Simulation summary

r²SCAN predicts that ThCuAsO [P4/nmm] has an energy of formation of -2.11 eV per atom.